DFT results

* HfF4(100), reaction Hf(CH3)* + F* + Al(CH3)3(g) → Hf(CH3)2* + AlF(CH3)2(g) at a top Hf atom (originally bonded to 6 F), 1.52 nm² cell: RPBE//r²SCAN+rVV10 (remark: not checked against measurements) energy change on ligand uptake 0.64 eV
* parallel bilayer of GaSe-type AlTe on InSe in AbbA BccB stacking, registry given bottom first, anions in caps, strained to a shared lattice constant a: optB86b-vdW (remark: not checked against measurements; sensitive to the choice of valence shells) vertical distance between the nearest atomic planes of adjacent layers 3.228 Å
* CH<sub>2</sub>CH on Mo(321): optB88-vdW//rev-vdW-DF2 (remark: the same calculation in rev-vdW-DF2 missed its lab check; some starts fell apart, so it may be short-lived) ΔE<sub>f</sub> [CH<sub>4</sub>(g)/H<sub>2</sub>(g) reference] 0.97 eV
* gas-phase dissociation GeMeF → GeF + CH3: PBE0-D3(BJ)//ωB97X-D3(BJ) (remark: not checked against measurements) ΔE<sub>diss</sub>(0 K) 2.73 eV
* isolated neutral Ni–Ta diatomic system, state: lowest found, ratio: interaction energy / unscreened nuclear repulsion energy: scalar-relativistic r²SCAN (remark: not checked against measurements; lacks spin-orbit coupling, which matters here) screening function φ(1 Å) 0.00447, screening function φ(1.1 Å) 0.00289, screening function φ(1.2 Å) 0.00184, screening function φ(1.3 Å) 0.00113, screening function φ(1.4 Å) 0.000660, screening function φ(1.5 Å) 0.000348
* OH-terminated bixbyite Y<sub>2</sub>O<sub>3</sub>(111) with a bridging OH density of 3.1 nm⁻², Mo atom (in ClMoO2; bonded to 2 O and Cl, and to O of the surface) of the adsorbed product of the step O-H* + MoO2Cl2 → O-MoO2Cl* + HCl, θ = 0.52 nm⁻²: r²SCAN on r²SCAN+rVV10 geometries (remark: the product may have lower forms; less sure, as electrons probably drifted into a level that the hole pulls down) Mo Bader charge (core-hole state, incl. hole charge) 2.23 e, gain in QTAIM electron population of the adsorbate due to the core hole (exaggerates the charge transfer) 0.73
* wurtzite AlN with Zn on 8.33% of the cation sites and Ti on 8.33% of the cation sites, (0001) film at +1% biaxial strain, one quasi-random Al40Zn4Ti4N48 cell: DFT-LDA (remark: not checked against measurements) longitudinal acoustic velocity along c (open circuit) 9.57 km/s
* amorphous In-Ga-Zn-O (In:Ga:Zn = 2:1:2), O atom (bonded to 2 In and 2 Zn; 2.86 Å from the defect) at interstitial H (charge +1; as a hydroxyl; nearest metals In at 2.5 Å, Ga at 2.7 Å, In at 2.7 Å, In at 2.9 Å and Ga at 2.9 Å): LAK on r²SCAN geometries (remark: such values missed their lab check; a learned potential made the glass) ¹⁷O quadrupole coupling constant (C_Q) -2.45 MHz
* Cu_ad on free-standing ML 2H-MoS<sub>2</sub>: r²SCAN+rVV10 (remark: such values missed their lab check) charge-state transition level (0/1+) referenced to the VBM 1.21 eV, charge-state transition level (0/1+) under the CBM 0.55 eV, (+1/0) charge transition level relative to the vacuum level -4.95 eV
* clean (0001) surface of ruthenium, reaction Ru(EtCp)2 → Ru(EtCp)* + EtCp* (Ru(EtCp)2 = bis(ethylcyclopentadienyl)ruthenium), lateral cell area: 1.01 nm²: optB88-vdW//r²SCAN+rVV10 (remark: r2SCAN+rVV10 missed its lab check on barriers; a higher saddle may lie on the way; a structure isn't fully relaxed) apparent activation energy relative to the separated reactants -0.71 eV
* H_O in a-InZnO (In:Zn = 5:1): HISS (remark: a learned potential made the glass; not checked against measurements; in r2SCAN it would probably ionise first at some sites) σ of the lowest single-hop energy barrier over sites, metal-bound H → hydroxyl, charge +1 0.43 eV
* polar orthorhombic Hf<sub>0.25</sub>Zr<sub>0.75</sub>O<sub>2</sub> (space group Pca2₁), zero stress, single Zr<sub>24</sub>Hf<sub>8</sub>O<sub>64</sub> SQS, homogeneous polarization switching via the tetragonal phase: DFT (PBEsol) (remark: not checked against measurements) ferroelectric switching energy barrier 49.9 meV per formula unit, c-axis spontaneous polarization, half the polarization change on switching 54.4 μC/cm2